DFT results

1. ordered Na0.5Li0.5AuF4 (space group C2/m), +2.4% equibiaxial strain in (001): r²SCAN lowest optical phonon at the zone centre (negative if imaginary) -77.68 cm⁻¹
2. TiTaWRu3 (space group P3m1): optB86b-vdW computed band gap 0.00 eV
3. AuCu3 (space group Pmmm): PBEsol Poisson's ratio (Hill average) 0.370, longitudinal speed of sound in a polycrystal 4.317 km/s, transverse speed of sound in a polycrystal 1.963 km/s, elastic Debye temperature 281.3 K [observed: AuCu3 (Pm-3m): Debye temperature = 284 K]
4. Hf2WAu (space group P4/mmm): HSE12s volume 19.0 Å³/atom